According to DFT (PBEsol), SrAu2ZnGa (space group I-4m2) has a cell volume per atom of 21.1 Å³/atom.
According to DFT-LDA, the (100) face of Pd2Si (palladium silicide) (space group P4/nmm, No. 129) (3.7 Å film) has a density of states within about 0.2 eV of the Fermi energy of 0.389 states/eV per atom.
At the r2SCAN meta-GGA level, a (100) film of Ba2Au5Ga (about 10 Å thick (on the ordered crystal's own axes), with Ag for the outermost Au) shows a calculated band gap of 0.00 eV.
According to r2SCAN+SOC, titanium incorporated on the tungsten sublattice in HfTaW2Si2 (space group Fmm2, No. 42) (8.33% Ti) has a density of states within about 0.4 eV of the Fermi energy of 0.588 states/eV per atom.
At the r2SCAN meta-GGA level, niobium incorporated on the tin sublattice in MgCu2SnTe4 (space group I-42m, No. 121) (1 in 4) shows a lattice parameter a of 6.229 Å, a cell length c of 12.30 Å, an average nearest-neighbor distance at the 4-coordinate dopant site of 2.694 Å and a change in average atomic volume of -0.531 %.
According to r2SCAN meta-GGA, a neutral scandium antisite on the lithium site in LiSc2NbN4 (space group Fmm2, No. 42) (32-atom cell) has an average nearest-neighbor outward relaxation at the defect site of -0.052 Å and a displacement d_max of the most displaced host atom of 0.361 Å.
At the r2SCAN meta-GGA level, a neutral rhodium antisite on the niobium site (site 5 of 5) in TaNb14Rh (space group P4/mmm, No. 123) (32-atom cell) shows a density of states within about 0.4 eV of the Fermi energy of 0.998 states/eV per atom.
At the B3PW91 level, a neutral vacant copper site in RbK4CuO2Se (space group P4/mmm, No. 123) (36-atom cell) shows a calculated largest energy gap near the Fermi level of 1.578 eV, a cell spin magnetic moment of 1 Bohr magnetons and a largest atomic spin magnetic moment of 0.434 Bohr magnetons.
According to r2SCAN+rVV10, the (100) face of Sn2Si5 (space group C2/m, No. 12) (16.4 Å film, hydrogen-capped) has an ionization potential (IP) of 4.51 eV.
At the GAM level, Ag substituting for Cu (next to 8 Cu) in Pd3Cu4 (space group R-3) (1 in 16) (remark: doubtful) shows a density of states within about 0.4 eV of the Fermi energy of 0.396 states/eV per atom.
According to DFT (PBEsol), BaIr2 (space group P4332) has an E_f of -0.16 eV per atom.
At the r2SCAN meta-GGA level, pseudobrookite Sc2TiO5 shows a cell volume per atom of 12.5 Å³/atom.
At the rVV10 level, a nanosheet of YGaI (space group P-3m1, No. 164) (1 layer) shows a density of states within about 0.2 eV of the Fermi energy of 0.193 states/eV per atom.
At the DFT (PBEsol) level, vanadium incorporated on the lanthanum sublattice in hexagonal lanthanum oxide (1 in 18) (remark: doubtful) shows a largest atomic spin magnetic moment of 1.323 Bohr magnetons.
At the HSE06 hybrid DFT level, W substituting for Ti (site 2 of 2) in Ti3NbGe8 (space group C222) (1 in 6) (remark: doubtful: it includes the strain energy of another functional's geometry) shows a substitution energy E_sub of 1.94 eV.
According to HSE06 hybrid DFT, sulfur incorporated on the fluorine sublattice (site 1 of 2) in Cd4OF6 (space group P42/nmc, No. 137) (1 in 24) has a substitution energy E_sub of 5.39 eV.
According to r2SCAN meta-GGA, a neutral vacant gold site in Pd9Ni2Au (space group P4/mmm, No. 123) (48-atom cell) has a density of states within about 0.4 eV of the Fermi energy of 1.163 states/eV per atom, a spin polarization near the Fermi level of -49.96 %, a cell spin magnetic moment of 20.39 Bohr magnetons and a largest atomic spin magnetic moment of 1.117 Bohr magnetons.
At the r2SCAN+rVV10 level, a neutral F interstitial in Bi2MnNiO6 (space group P21/c) (40-atom cell, from the pure elements) (remark: doubtful: it includes the strain energy of another functional's geometry) shows an E_form of 0.40 eV.
According to HISS, the (001) surface of Au6In3Sb2 (space group P21/c) (4.9 Å film) (remark: doubtful: the cells may differ in a second way, such as a distortion that only some of them made, so their differences needn't come from the stated change) has a vacuum work function of 4.51 eV.
According to DFT (PBEsol), a (110)-oriented film of HfCu2In (about 9 Å thick) has a lattice parameter a of 4.465 Å, a b lattice parameter of 6.314 Å, an average nearest-neighbor distance of 2.691 Å and a separation of the outermost nuclei along the surface normal of 7.081 Å.
At the r2SCAN+D3(BJ) level, iodine incorporated on the sulfur sublattice (4-fold site) in Bi2OS2 (space group Cmme, No. 67) (1 in 12) (remark: doubtful: the cell, or its vacuum, may be too small for this result) shows an average nearest-neighbor distance at the 4-coordinate dopant site of 3.042 Å.
According to HSE06 hybrid DFT, BaCaPdAg (space group C2, No. 5) has a calculated band gap of 0.00 eV.
At the TASK level, a (010)-oriented film of ordered InP0.8Sb0.2 (about 11 Å thick ({110} on the underlying cubic axes)) shows an ionization potential (IP) of 4.84 eV.
According to r2SCAN+rVV10+SOC, the (110) face of TaW5Mo4 (space group P4/mmm, No. 123) (8.9 Å film) (remark: doubtful: it includes the strain energy of another functional's geometry) has a surface energy of 3.65 J m⁻².
According to HISS, the (001) face of TiVO4 (space group Pmma, No. 51) (9.4 Å film) (remark: doubtful) has a calculated band gap of 1.80 eV.
According to HSE06 hybrid DFT, a neutral vacant selenium site (site 1 of 3) in La6CuSe5 (space group C2/m, No. 12) (36-atom cell) has a density of states within about 0.4 eV of the Fermi energy of 0.532 states/eV per atom.
According to r2SCAN meta-GGA, lithium incorporated on the scandium sublattice in wolframite-type scandium tantalate (1 in 4) (remark: doubtful: the run may have ended in a false, metastable or unconverged electronic or spin state) has a cell spin magnetic moment of 2 Bohr magnetons.
According to HSE06 hybrid DFT, the (100) face of Mg2HfGa5 (space group I4/mmm, No. 139) (4.0 Å film) has a vacuum work function of 3.96 eV.
At the HISS level, Mn3Ga2Al (space group Cmmm, No. 65) shows a net magnetization of 1.81 μB per atom.
According to r2SCAN meta-GGA, the (100) face of CdHg4S2Se3 (space group I-4m2, No. 119) (6.4 Å film) has an average nearest-neighbor distance of 2.572 Å, a z_max − z_min of the slab's atomic positions of 4.745 Å and a minimum atomic pair distance r_min of 2.489 Å.
At the r2SCAN meta-GGA level, the (10-10) face of Sc2GeS (space group R-3m, No. 166) (6.4 Å film) shows a surface energy of 1.61 J m⁻².
At the BEEF-vdW level, bismuth incorporated on the antimony sublattice in ordered GaP0.75Sb0.25 (space group Amm2, No. 38) (1 in 4) shows a substitution energy E_sub of 0.73 eV.